crystal  case  theory  remark  result
amorphous oxide of In and Zn in the atomic ratio 1:1  O atom (bonded to 3 In and 1 Zn; 3.04 Å from the defect) at interstitial H (charge +1; as a hydroxyl; nearest metals In at 2.6 Å, In at 2.7 Å, In at 2.7 Å, In at 2.8 Å and In at 2.9 Å)  r²SCAN  not checked against measurements; a learned potential made the glass; without the cell's charged background, about 0.2 eV higher per unit of positive charge; with the core hole its sign may differ  initial-state O 1s binding-energy shift (relative to its element's mean in the defect-free film) 0.13 eV; initial-state O 1s binding-energy shift (relative to the same atom without the defect) -0.03 eV
amorphous In-Zn oxide (In:Zn = 5:1)  O atom (bonded to 2 In and 2 Zn; 3.12 Å from the defect) at an O vacancy holding one H (charge -1; as H on metal; the missing O was bonded to 4 In; nearest metals In at 1.9 Å, In at 2.0 Å, In at 2.3 Å, In at 2.9 Å and Zn at 3.7 Å)  r²SCAN  not checked against measurements; a learned potential made the glass; it may ionize in a larger cell; metals trap two of the electrons, and in HSE06 such forms are almost never as stable as charge +1; without the cell's charged background, about 0.2 eV higher per unit of positive charge; with the core hole its sign may differ  initial-state O 1s binding-energy shift (relative to its element's mean in the defect-free film) 0.17 eV; initial-state O 1s binding-energy shift (relative to the same atom without the defect) 0.11 eV
non-crystalline In–Ga–Zn oxide with [In]:[Ga]:[Zn] = 1:4:1  O atom (bonded to 2 Ga and 2 Zn; 3.01 Å from the defect) at an O vacancy holding one H (charge +1; as H on metal; the missing O was bonded to 1 In, 1 Ga and 2 Zn; nearest metals Zn at 1.9 Å, Zn at 1.9 Å, In at 2.2 Å, Ga at 2.5 Å and Ga at 3.6 Å)  r²SCAN  not checked against measurements; a learned potential made the glass; without the cell's charged background, about 0.2 eV higher per unit of positive charge; with the core hole its sign may differ  initial-state O 1s binding-energy shift (relative to its element's mean in the defect-free film) 0.04 eV; initial-state O 1s binding-energy shift (relative to the same atom without the defect) 0.29 eV
amorphous oxide of In and Ga in the atomic ratio 1:2  O atom (bonded to 3 In and 1 Ga; 2.69 Å from the defect) at an O vacancy holding two H (charge 0; as two H on metals; the missing O was bonded to 1 In and 2 Ga; nearest metals Ga at 2.0 Å, Ga at 2.2 Å, In at 2.3 Å, Ga at 2.8 Å and Ga at 3.5 Å)  r²SCAN  not checked against measurements; a learned potential made the glass; with the core hole its sign may differ  initial-state O 1s binding-energy shift (relative to its element's mean in the defect-free film) -0.32 eV; initial-state O 1s binding-energy shift (relative to the same atom without the defect) -0.10 eV
amorphous oxide of Ga and Zn in the atomic ratio 1:5  O atom (neighbours Zn at 1.90 Å (which has 4 O), Zn at 1.94 Å (4 O), Zn at 1.95 Å (4 O), Zn at 1.99 Å (4 O)), defect-free, melt-quenched sample 7  r²SCAN  not checked against measurements; a learned potential made the glass  initial-state O 1s binding-energy shift (relative to its element's mean in the defect-free film) -0.50 eV
amorphous oxide of Ga and Zn in the atomic ratio 5:1  O atom (neighbours Ga at 1.82 Å (which has 4 O), Ga at 1.95 Å (4 O), Zn at 1.99 Å (4 O)), defect-free, melt-quenched sample 6  r²SCAN  not checked against measurements; a learned potential made the glass  initial-state O 1s binding-energy shift (relative to its element's mean in the defect-free film) -0.06 eV
amorphous In-Zn oxide (In:Zn = 1:5)  O atom (bonded to 4 Zn; 2.67 Å from the defect) at an O vacancy (charge 0; the missing O was bonded to 1 In and 3 Zn; nearest metals In at 2.1 Å, Zn at 2.2 Å, Zn at 2.5 Å, Zn at 2.7 Å and Zn at 3.1 Å)  r²SCAN  not checked against measurements; a learned potential made the glass; it may ionize in a larger cell; with the core hole its sign may differ  initial-state O 1s binding-energy shift (relative to its element's mean in the defect-free film) 0.13 eV; initial-state O 1s binding-energy shift (relative to the same atom without the defect) 0.33 eV
amorphous oxide of In and Ga in the atomic ratio 2:1  O atom (bonded to 2 In and 1 Ga; 3.26 Å from the defect) at an O vacancy holding one H (charge -1; as H on metal; the missing O was bonded to 1 In and 2 Ga; nearest metals In at 1.5 Å, Ga at 2.1 Å, Ga at 2.1 Å, In at 3.2 Å and Ga at 3.4 Å)  r²SCAN  not checked against measurements; a learned potential made the glass; the structure isn't a minimum in HSE06; it may ionize in a larger cell; metals trap two of the electrons, and in HSE06 such forms are almost never as stable as charge +1; without the cell's charged background, about 0.2 eV higher per unit of positive charge; with the core hole its sign may differ  initial-state O 1s binding-energy shift (relative to its element's mean in the defect-free film) -0.07 eV; initial-state O 1s binding-energy shift (relative to the same atom without the defect) -0.24 eV
amorphous In-Ga-Zn oxide (In:Ga:Zn = 5:1:6)  O atom (bonded to 3 In and 1 Zn; 3.05 Å from the defect) at an O vacancy holding one H (charge -1; as H on metal; the missing O was bonded to 3 In and 1 Zn; nearest metals Zn at 1.7 Å, In at 1.9 Å, In at 2.7 Å, Zn at 3.1 Å and In at 3.2 Å)  r²SCAN  not checked against measurements; a learned potential made the glass; metals trap two of the electrons, and in HSE06 such forms are almost never as stable as charge +1; without the cell's charged background, about 0.2 eV higher per unit of positive charge; with the core hole its sign may differ  initial-state O 1s binding-energy shift (relative to its element's mean in the defect-free film) -0.15 eV; initial-state O 1s binding-energy shift (relative to the same atom without the defect) -0.13 eV
amorphous In-Ga oxide (In:Ga = 1:1)  O atom (neighbours Ga at 1.84 Å (which has 4 O), Ga at 1.88 Å (3 O), In at 2.17 Å (6 O); 2.49 Å from the defect) at an O vacancy (charge 0; the missing O was bonded to 1 In and 2 Ga; nearest metals Ga at 1.5 Å, In at 1.6 Å, Ga at 2.6 Å, Ga at 3.3 Å and In at 3.4 Å)  r²SCAN  not checked against measurements; a learned potential made the glass; with the core hole its sign may differ  initial-state O 1s binding-energy shift (relative to its element's mean in the defect-free film) -0.03 eV; initial-state O 1s binding-energy shift (relative to the same atom without the defect) 0.34 eV
amorphous In-Ga-Zn oxide (In:Ga:Zn = 1:2:1)  O atom (bonded to 1 In and 2 Ga; 3.94 Å from the defect) at an O vacancy holding one H (charge -1; as H on metal; the missing O was bonded to 1 In, 1 Ga and 1 Zn; nearest metals Zn at 1.7 Å, Ga at 1.9 Å, In at 2.6 Å, Ga at 3.0 Å and Ga at 3.4 Å)  r²SCAN  not checked against measurements; a learned potential made the glass; it may ionize in a larger cell; metals trap two of the electrons, and in HSE06 such forms are almost never as stable as charge +1; without the cell's charged background, about 0.2 eV higher per unit of positive charge; with the core hole its sign may differ  initial-state O 1s binding-energy shift (relative to its element's mean in the defect-free film) -0.25 eV; initial-state O 1s binding-energy shift (relative to the same atom without the defect) -0.12 eV
non-crystalline In–Ga–Zn oxide with [In]:[Ga]:[Zn] = 2:1:2  O atom (bonded to 2 In and 1 Ga; 2.62 Å from the defect) at interstitial H (charge -1; as H on metal; nearest metals In at 1.8 Å, In at 2.2 Å, Ga at 2.7 Å, Zn at 2.8 Å and Ga at 2.9 Å)  r²SCAN  not checked against measurements; a learned potential made the glass; usually not the lowest form at this charge; without the cell's charged background, about 0.2 eV higher per unit of positive charge; with the core hole its sign may differ  initial-state O 1s binding-energy shift (relative to its element's mean in the defect-free film) -0.13 eV; initial-state O 1s binding-energy shift (relative to the same atom without the defect) -0.11 eV
amorphous oxide of In and Zn in the atomic ratio 1:3  O atom (bonded to 2 In and 2 Zn; 3.67 Å from the defect) at interstitial H (charge +1; as a hydroxyl; nearest metals Zn at 2.4 Å, Zn at 2.5 Å, In at 2.6 Å, In at 2.7 Å and In at 2.7 Å)  r²SCAN  not checked against measurements; a learned potential made the glass; without the cell's charged background, about 0.2 eV higher per unit of positive charge; with the core hole its sign may differ  initial-state O 1s binding-energy shift (relative to its element's mean in the defect-free film) 0.06 eV; initial-state O 1s binding-energy shift (relative to the same atom without the defect) 0.34 eV
non-crystalline In–Ga–Zn oxide with [In]:[Ga]:[Zn] = 1:3:2  O atom (bonded to 1 In, 2 Ga and 1 Zn; 3.83 Å from the defect) at an O vacancy with one H 3.9 Å away (charge -1; as H on metal; the missing O was bonded to 1 Ga and 3 Zn; the metals nearest to the vacant site are Ga at 1.6 Å, Zn at 1.6 Å, Ga at 2.0 Å, Ga at 3.2 Å and Ga at 3.3 Å)  r²SCAN  not checked against measurements; a learned potential made the glass; it may ionize in a larger cell; metals trap two of the electrons, and in HSE06 such forms are almost never as stable as charge +1; without the cell's charged background, about 0.2 eV higher per unit of positive charge; with the core hole its sign may differ  initial-state O 1s binding-energy shift (relative to its element's mean in the defect-free film) 0.02 eV; initial-state O 1s binding-energy shift (relative to the same atom without the defect) 0.01 eV
amorphous oxide of Ga and Zn in the atomic ratio 1:1  O atom (bonded to 2 Ga and 1 Zn; to 3 Ga without the defect; 2.01 Å from the defect) at an O vacancy (charge +2; the missing O was bonded to 1 Ga and 3 Zn; nearest metals Ga at 2.1 Å, Zn at 2.7 Å, Zn at 2.8 Å, Zn at 2.9 Å and Ga at 3.2 Å)  r²SCAN  not checked against measurements; a learned potential made the glass; includes a lasting rearrangement of the glass; without the cell's charged background, about 0.2 eV higher per unit of positive charge; with the core hole its sign may differ  initial-state O 1s binding-energy shift (relative to its element's mean in the defect-free film) 0.55 eV; initial-state O 1s binding-energy shift (relative to the same atom without the defect) 0.26 eV
InGaZnO₄ (amorphous)  O atom (bonded to 2 In, 1 Ga and 1 Zn; 2.53 Å from the defect) at an O vacancy holding one H (charge -1; as H on metal; the missing O was bonded to 2 In and 1 Zn; nearest metals In at 1.8 Å, In at 1.9 Å, Zn at 2.2 Å, Ga at 2.8 Å and Ga at 3.0 Å)  r²SCAN  not checked against measurements; a learned potential made the glass; the structure isn't a minimum in HSE06; it may ionize in a larger cell; metals trap two of the electrons, and in HSE06 such forms are almost never as stable as charge +1; without the cell's charged background, about 0.2 eV higher per unit of positive charge; with the core hole its sign may differ  initial-state O 1s binding-energy shift (relative to its element's mean in the defect-free film) -0.28 eV; initial-state O 1s binding-energy shift (relative to the same atom without the defect) 0.02 eV
non-crystalline In–Ga–Zn oxide with [In]:[Ga]:[Zn] = 1:1:2  O atom (bonded to 3 In and 1 Zn; 3.66 Å from the defect) at an O vacancy holding two H (charge +2; as one H on metal and a hydroxyl; the missing O was bonded to 1 Ga and 2 Zn; nearest metals Ga at 1.9 Å, Zn at 2.0 Å, Zn at 2.5 Å, Ga at 3.3 Å and Zn at 3.4 Å)  r²SCAN  not checked against measurements; a learned potential made the glass; without the cell's charged background, about 0.2 eV higher per unit of positive charge; with the core hole its sign may differ  initial-state O 1s binding-energy shift (relative to its element's mean in the defect-free film) -0.24 eV; initial-state O 1s binding-energy shift (relative to the same atom without the defect) 0.18 eV
amorphous oxide of In and Ga in the atomic ratio 1:5  O atom (bonded to 3 Ga; 2.20 Å from the defect) at an O vacancy (charge 0; the missing O was bonded to 1 In and 2 Ga; nearest metals Ga at 1.5 Å, In at 1.8 Å, Ga at 2.3 Å, Ga at 3.2 Å and Ga at 3.4 Å)  r²SCAN  not checked against measurements; a learned potential made the glass; with the core hole its sign may differ  initial-state O 1s binding-energy shift (relative to its element's mean in the defect-free film) 0.78 eV; initial-state O 1s binding-energy shift (relative to the same atom without the defect) 0.34 eV
amorphous In-Ga-Zn oxide (In:Ga:Zn = 3:1:2)  O atom (bonded to 2 In and 2 Zn; 3.57 Å from the defect) at an O vacancy with one H 2.8 Å away (charge -1; as H on metal; the missing O was bonded to 2 In, 1 Ga and 1 Zn; the metals nearest to the vacant site are In at 1.5 Å, In at 2.1 Å, Zn at 2.2 Å, Ga at 2.2 Å and Ga at 3.4 Å)  r²SCAN  not checked against measurements; a learned potential made the glass; metals trap two of the electrons, and in HSE06 such forms are almost never as stable as charge +1; without the cell's charged background, about 0.2 eV higher per unit of positive charge; with the core hole its sign may differ  initial-state O 1s binding-energy shift (relative to its element's mean in the defect-free film) 0.33 eV; initial-state O 1s binding-energy shift (relative to the same atom without the defect) -0.14 eV
non-crystalline In–Ga–Zn oxide with [In]:[Ga]:[Zn] = 2:3:1  O atom (bonded to 1 In, 2 Ga and 1 Zn; 3.25 Å from the defect) at interstitial H (charge -1; as a hydroxyl; nearest metals Ga at 2.4 Å, Ga at 2.5 Å, In at 2.6 Å, Ga at 2.7 Å and In at 2.9 Å)  r²SCAN  not checked against measurements; a learned potential made the glass; it may ionize in a larger cell; metals trap two of the electrons, and in HSE06 such forms are almost never as stable as charge +1; without the cell's charged background, about 0.2 eV higher per unit of positive charge; with the core hole its sign may differ  initial-state O 1s binding-energy shift (relative to its element's mean in the defect-free film) -0.14 eV; initial-state O 1s binding-energy shift (relative to the same atom without the defect) -0.11 eV
amorphous In-Ga-Zn oxide (In:Ga:Zn = 1:3:6)  O atom (bonded to 2 Ga and 2 Zn; 2.73 Å from the defect) at an O vacancy (charge +2; the missing O was bonded to 1 Ga and 3 Zn; nearest metals Zn at 2.3 Å, Zn at 2.5 Å, Zn at 2.6 Å, Ga at 2.8 Å and Zn at 3.2 Å)  r²SCAN  not checked against measurements; a learned potential made the glass; includes a lasting rearrangement of the glass; without the cell's charged background, about 0.2 eV higher per unit of positive charge; with the core hole its sign may differ  initial-state O 1s binding-energy shift (relative to its element's mean in the defect-free film) 0.49 eV; initial-state O 1s binding-energy shift (relative to the same atom without the defect) 0.00 eV
non-crystalline In–Ga–Zn oxide with [In]:[Ga]:[Zn] = 4:1:1  O atom (bonded to 3 In; 3.13 Å from the defect) at an O vacancy (charge +2; the missing O was bonded to 2 In and 1 Ga; nearest metals In at 2.3 Å, Ga at 2.6 Å, In at 2.8 Å, Zn at 3.0 Å and In at 3.8 Å)  r²SCAN  not checked against measurements; a learned potential made the glass; without the cell's charged background, about 0.2 eV higher per unit of positive charge; with the core hole its sign may differ  initial-state O 1s binding-energy shift (relative to its element's mean in the defect-free film) -0.30 eV; initial-state O 1s binding-energy shift (relative to the same atom without the defect) 0.21 eV
amorphous In-Ga-Zn oxide (In:Ga:Zn = 2:1:3)  O atom (bonded to 3 In and 1 Zn; 3.89 Å from the defect) at interstitial H (charge -1; as a hydroxyl; nearest metals Zn at 2.2 Å, In at 2.4 Å, In at 2.6 Å, Zn at 2.7 Å and Zn at 2.8 Å)  r²SCAN  not checked against measurements; a learned potential made the glass; it may ionize in a larger cell; metals trap two of the electrons, and in HSE06 such forms are almost never as stable as charge +1; without the cell's charged background, about 0.2 eV higher per unit of positive charge; with the core hole its sign may differ  initial-state O 1s binding-energy shift (relative to its element's mean in the defect-free film) 0.19 eV; initial-state O 1s binding-energy shift (relative to the same atom without the defect) 0.11 eV
In₂O₃ (amorphous)  O atom (bonded to 4 In; 3.01 Å from the defect) at an O vacancy with one H 3.3 Å away (charge -1; as H on metal; the missing O was bonded to 3 In; the metals nearest to the vacant site are In at 1.4 Å, In at 1.9 Å, In at 2.3 Å, In at 3.1 Å and In at 3.8 Å)  r²SCAN  not checked against measurements; a learned potential made the glass; metals trap two of the electrons, and in HSE06 such forms are almost never as stable as charge +1; without the cell's charged background, about 0.2 eV higher per unit of positive charge; with the core hole its sign may differ  initial-state O 1s binding-energy shift (relative to its element's mean in the defect-free film) -0.35 eV; initial-state O 1s binding-energy shift (relative to the same atom without the defect) 0.01 eV
non-crystalline In–Ga–Zn oxide with [In]:[Ga]:[Zn] = 3:2:1  O atom (bonded to 3 In and 1 Ga; 3.80 Å from the defect) at an O vacancy (charge 0; the missing O was bonded to 3 In; nearest metals In at 1.9 Å, In at 1.9 Å, In at 2.5 Å, In at 3.0 Å and Ga at 3.4 Å)  r²SCAN  not checked against measurements; a learned potential made the glass; with the core hole its sign may differ  initial-state O 1s binding-energy shift (relative to its element's mean in the defect-free film) -0.04 eV; initial-state O 1s binding-energy shift (relative to the same atom without the defect) -0.05 eV
amorphous oxide of In and Zn in the atomic ratio 1:2  O atom (bonded to 4 Zn; 4.00 Å from the defect) at interstitial H (charge -1; as a hydroxyl; nearest metals In at 2.4 Å, Zn at 2.5 Å, Zn at 2.5 Å, In at 2.6 Å and Zn at 3.4 Å)  r²SCAN  not checked against measurements; a learned potential made the glass; it may ionize in a larger cell; metals trap two of the electrons, and in HSE06 such forms are almost never as stable as charge +1; without the cell's charged background, about 0.2 eV higher per unit of positive charge; with the core hole its sign may differ  initial-state O 1s binding-energy shift (relative to its element's mean in the defect-free film) 0.56 eV; initial-state O 1s binding-energy shift (relative to the same atom without the defect) -0.03 eV
non-crystalline In–Ga–Zn oxide with [In]:[Ga]:[Zn] = 10:1:1  O atom (bonded to 4 In; 3.58 Å from the defect) at interstitial H (charge +1; as a hydroxyl; nearest metals In at 2.8 Å, In at 2.9 Å, In at 2.9 Å, In at 3.0 Å and In at 3.0 Å)  r²SCAN  not checked against measurements; a learned potential made the glass; includes a lasting rearrangement of the glass; without the cell's charged background, about 0.2 eV higher per unit of positive charge; with the core hole its sign may differ  initial-state O 1s binding-energy shift (relative to its element's mean in the defect-free film) 0.23 eV; initial-state O 1s binding-energy shift (relative to the same atom without the defect) 0.01 eV
Ga₂O₃ (amorphous)  O atom (neighbours Ga at 1.83 Å (which has 4 O), Ga at 1.86 Å (4 O), Ga at 1.92 Å (5 O)), defect-free, melt-quenched sample 5  r²SCAN  not checked against measurements; a learned potential made the glass  initial-state O 1s binding-energy shift (relative to its element's mean in the defect-free film) 0.23 eV
amorphous oxide of In and Zn in the atomic ratio 2:1  O atom (bonded to 3 In; 1.73 Å from the defect) at interstitial H (charge +1; as a hydroxyl; nearest metals In at 2.6 Å, In at 2.7 Å, In at 3.0 Å, In at 3.1 Å and In at 3.1 Å)  r²SCAN  not checked against measurements; a learned potential made the glass; includes a lasting rearrangement of the glass; without the cell's charged background, about 0.2 eV higher per unit of positive charge; with the core hole its sign may differ  initial-state O 1s binding-energy shift (relative to its element's mean in the defect-free film) -0.10 eV; initial-state O 1s binding-energy shift (relative to the same atom without the defect) 0.29 eV
non-crystalline In–Ga–Zn oxide with [In]:[Ga]:[Zn] = 3:1:1  O atom (bonded to 3 In and 1 Ga; 2.65 Å from the defect) at an O vacancy with one H 2.2 Å away (charge -1; as H on metal; the missing O was bonded to 4 In; the metals nearest to the vacant site are In at 1.8 Å, In at 2.0 Å, In at 2.4 Å, In at 2.6 Å and In at 3.7 Å)  r²SCAN  not checked against measurements; a learned potential made the glass; it may ionize in a larger cell; metals trap two of the electrons, and in HSE06 such forms are almost never as stable as charge +1; without the cell's charged background, about 0.2 eV higher per unit of positive charge; with the core hole its sign may differ  initial-state O 1s binding-energy shift (relative to its element's mean in the defect-free film) 0.35 eV; initial-state O 1s binding-energy shift (relative to the same atom without the defect) -0.28 eV
non-crystalline In–Ga–Zn oxide with [In]:[Ga]:[Zn] = 1:1:4  O atom (neighbours Ga at 1.82 Å (which has 4 O), Zn at 1.98 Å (4 O), Zn at 1.99 Å (4 O); 2.93 Å from the defect) at an O vacancy with one H 3.8 Å away (charge -1; as H on metal; the missing O was bonded to 1 In, 1 Ga and 2 Zn; the metals nearest to the vacant site are Zn at 1.6 Å, In at 1.6 Å, Zn at 2.1 Å, Zn at 2.4 Å and Ga at 2.9 Å)  r²SCAN  not checked against measurements; a learned potential made the glass; it may ionize in a larger cell; metals trap two of the electrons, and in HSE06 such forms are almost never as stable as charge +1; without the cell's charged background, about 0.2 eV higher per unit of positive charge; with the core hole its sign may differ  initial-state O 1s binding-energy shift (relative to its element's mean in the defect-free film) 0.07 eV; initial-state O 1s binding-energy shift (relative to the same atom without the defect) -0.69 eV